First-principles data

With r2SCAN, we obtain for As on F's site in rutile MgF2 (P42/mnm) (remark: the spin is unsure; this charge state isn't settled) a local moment on the As atom (charge +3, in its PAW sphere) of 0.45 μB, a local moment on the As atom (charge +1, in its PAW sphere) of 0.43 μB, a local moment on the As atom (charge 0, in its PAW sphere) of 0.83 μB and a local moment on the As atom (charge -1, in its PAW sphere) of 0.39 μB.